Simulation summary

AM05 predicts that trigonal CaCuAlSb2 in P3m1 (+1.5% biaxial strain in the (0001) plane, other dimensions held) has a mean density of states in a window of roughly ±0.2 eV centred on E_F of 0.096 states/eV per atom.
r2SCAN predicts that orthorhombic TaTi3Si4 in Pmmm (at 1.5 GPa) has a mean density of states in a window of roughly ±0.2 eV centred on E_F of 0.538 states/eV per atom.